First-principles data

Calculations on Al–CH3CH(CH2)CH3 bond scission in adsorbed Al(CH3CH(CH2)CH3)2(EtCp) giving Al(CH3CH(CH2)CH3)(EtCp)* + CH3CH(CH2)CH3* on Ni2Al3(10-11) with Al termination with rev-vdW-DF2 (remark: this method puts whole depositions too far uphill; an adsorbate's ring lies on the surface, and has nearly left its metal) yield a reaction energy (each species adsorbed separately) of -0.45 eV.